DFT results

Formula & Case & Method & Remark & Result \\
\hline
clean Co(0001) & surface Co atom (bonded to 9 Co, and to Cl and Al of the adsorbate; level with the adsorbate-free surface's top heavy atom) beside intact adsorbed AlMe2Cl, coverage 1.19 per nm² & r2SCAN ΔSCF on r2SCAN+rVV10 geometries & its lab check passed, but had no case like this; partly dissociated, with a bond stretched by over 18%; at best metastable, as a reacted form is lower; about the mean of a spin-split line & core-level Co 2p3/2 binding-energy shift (relative to the substrate's own line) -0.11 eV; initial-state part of the Co 2p3/2 shift (relative to the substrate's own line) -0.20 eV; final-state (screening) part of the Co 2p3/2 shift (relative to the substrate's own line) 0.09 eV \\
pristine (0001) facet of α-phase Al2O3 & Co atom (in C11H10Co2O5; bonded to 4 C and Co, and to O of the surface) of the adsorbed product of the step CCTBA → CO* + C11H10Co2O5* (CCTBA dissociates at its Co-C bond), coverage 0.73 per nm² & PBEsol ΔSCF on r2SCAN+rVV10 geometries & not checked against measurements; the product may have lower forms; less sure for a transition metal in a compound & core-level Co 2p3/2 binding-energy shift (relative to Co bonded to 5 C and Co in gaseous CCTBA) -1.44 eV \\